First-principles data

Task: estimate the rigid-ion Morse (force field) result for rutile SnO2 (P42/mnm) (-2% uniaxial strain along [001]).
Answer: lowest q = 0 optical phonon frequency ν_opt (minus sign if imaginary) 169.9 cm⁻¹

Task: estimate the GFN1-xTB (tight binding) result for a two-dimensional structure of carbon (+1% uniaxial strain in its plane, at right angles to a shortest lattice vector, other dimensions held).
Answer: lowest q = 0 optical phonon frequency ν_opt (minus sign if imaginary) 773.1 cm⁻¹

Q: What does LDA give for hcp iridium (at 20 GPa)?
A: The lowest q = 0 optical phonon frequency ν_opt (minus sign if imaginary) is 140.4 cm⁻¹.

Q: What does MACE-MPA-0 (machine-learned potential) give for Zn₂C (Fm3̄m, #225)?
A: The lowest q = 0 optical phonon frequency ν_opt (minus sign if imaginary) is 133.7 cm⁻¹.